DFT results

CrNbS<sub>5</sub> (P2<sub>1</sub>/m), T = 300 K
functional: r²SCAN+rVV10
remark: metallic, and in good metals electrons carry most of the heat; the lattice part leaves out scattering by electrons, so may be too high
intragranular κ<sub>lat</sub> along the a axis (grain size 100 nm): 1.6 W/(m·K)
intragrain lattice thermal conductivity along b for a grain size of 100 nm: 11 W/(m·K)
phonon thermal conductivity in the c direction inside one 100 nm grain: 3.4 W/(m·K)

CuCoAlSe4 (P4122), at 600 K
functional: r²SCAN
remark: metallic, and in good metals electrons carry most of the heat; the lattice part leaves out scattering by electrons, so may be too high
intragranular κ<sub>lat</sub> along the a axis (grain size 100 nm): 2.4 W/(m·K)
intragrain lattice thermal conductivity along b for a grain size of 100 nm: 2.4 W/(m·K)
phonon thermal conductivity in the c direction inside one 100 nm grain: 2.5 W/(m·K)

CuCd<sub>2</sub>GaSe<sub>4</sub> (I-42m), T = 300 K
functional: r²SCAN+rVV10
intragranular κ<sub>lat</sub> along the a axis (grain size 100 nm): 2.1 W/(m·K)
intragrain lattice thermal conductivity along b for a grain size of 100 nm: 2.1 W/(m·K)
phonon thermal conductivity in the c direction inside one 100 nm grain: 1.6 W/(m·K)

Er<sub>2</sub>S<sub>3</sub> (Pnma), T = 600 K
functional: r²SCAN
intragranular κ<sub>lat</sub> along the a axis (grain size 100 nm): 1.3 W/(m·K)
intragrain lattice thermal conductivity along b for a grain size of 100 nm: 1.8 W/(m·K)
phonon thermal conductivity in the c direction inside one 100 nm grain: 1.2 W/(m·K)

BiRuO<sub>4</sub> (Pc), T = 300 K
functional: r²SCAN
intragranular κ<sub>lat</sub> along the a axis (grain size 100 nm): 1.3 W/(m·K)
intragrain lattice thermal conductivity along b for a grain size of 100 nm: 1.7 W/(m·K)
phonon thermal conductivity in the c direction inside one 100 nm grain: 2.8 W/(m·K)

Gd3BiO7 (P-1), at 600 K
functional: r²SCAN
intragranular κ<sub>lat</sub> along the a axis (grain size 100 nm): 1.5 W/(m·K)
intragrain lattice thermal conductivity along b for a grain size of 100 nm: 1.6 W/(m·K)
phonon thermal conductivity in the c direction inside one 100 nm grain: 1.6 W/(m·K)

CsGdS<sub>2</sub> (P6<sub>3</sub>/mmc), T = 300 K
functional: r²SCAN+rVV10
intragranular κ<sub>lat</sub> along the a axis (grain size 100 nm): 3.2 W/(m·K)
intragrain lattice thermal conductivity along b for a grain size of 100 nm: 3.2 W/(m·K)
phonon thermal conductivity in the c direction inside one 100 nm grain: 1.5 W/(m·K)

CuNb<sub>2</sub>O<sub>6</sub> (P-1), T = 600 K
functional: r²SCAN
intragranular κ<sub>lat</sub> along the a axis (grain size 100 nm): 4.1 W/(m·K)
intragrain lattice thermal conductivity along b for a grain size of 100 nm: 3.7 W/(m·K)
phonon thermal conductivity in the c direction inside one 100 nm grain: 2.8 W/(m·K)

La<sub>2</sub>ScSbO<sub>7</sub> (Imma), T = 300 K
functional: r²SCAN
intragranular κ<sub>lat</sub> along the a axis (grain size 100 nm): 2.4 W/(m·K)
intragrain lattice thermal conductivity along b for a grain size of 100 nm: 2.9 W/(m·K)
phonon thermal conductivity in the c direction inside one 100 nm grain: 2.4 W/(m·K)

SnF<sub>4</sub> (I4<sub>1</sub>/a), T = 300 K
functional: r²SCAN
intragranular κ<sub>lat</sub> along the a axis (grain size 100 nm): 2.7 W/(m·K)
intragrain lattice thermal conductivity along b for a grain size of 100 nm: 2.7 W/(m·K)
phonon thermal conductivity in the c direction inside one 100 nm grain: 4.2 W/(m·K)

YbOCl (R-3m), at 300 K
functional: r²SCAN+rVV10
intragranular κ<sub>lat</sub> along the a axis (grain size 100 nm): 12 W/(m·K)
intragrain lattice thermal conductivity along b for a grain size of 100 nm: 12 W/(m·K)
phonon thermal conductivity in the c direction inside one 100 nm grain: 0.54 W/(m·K)

BiCu<sub>3</sub>O<sub>2</sub>(SeO<sub>3</sub>)<sub>2</sub>I (Pmmn), T = 300 K
functional: r²SCAN+rVV10
intragranular κ<sub>lat</sub> along the a axis (grain size 100 nm): 1.9 W/(m·K)
intragrain lattice thermal conductivity along b for a grain size of 100 nm: 2.1 W/(m·K)
phonon thermal conductivity in the c direction inside one 100 nm grain: 0.85 W/(m·K)

Ga7Te10 (R32), at 300 K
functional: r²SCAN+rVV10
intragranular κ<sub>lat</sub> along the a axis (grain size 100 nm): 0.50 W/(m·K)
intragrain lattice thermal conductivity along b for a grain size of 100 nm: 0.50 W/(m·K)
phonon thermal conductivity in the c direction inside one 100 nm grain: 0.95 W/(m·K)

Ca4VF10 (C2/m), at 300 K
functional: r²SCAN+U
intragranular κ<sub>lat</sub> along the a axis (grain size 100 nm): 3.1 W/(m·K)
intragrain lattice thermal conductivity along b for a grain size of 100 nm: 3.5 W/(m·K)
phonon thermal conductivity in the c direction inside one 100 nm grain: 3.8 W/(m·K)

Eu(SeO3)Cl (Pnma), at 300 K
functional: r²SCAN
intragranular κ<sub>lat</sub> along the a axis (grain size 100 nm): 0.58 W/(m·K)
intragrain lattice thermal conductivity along b for a grain size of 100 nm: 1.5 W/(m·K)
phonon thermal conductivity in the c direction inside one 100 nm grain: 1.1 W/(m·K)

tapiolite FeTa<sub>2</sub>O<sub>6</sub>, T = 300 K
functional: r²SCAN+U
intragranular κ<sub>lat</sub> along the a axis (grain size 100 nm): 5.0 W/(m·K)
intragrain lattice thermal conductivity along b for a grain size of 100 nm: 5.0 W/(m·K)
phonon thermal conductivity in the c direction inside one 100 nm grain: 3.7 W/(m·K)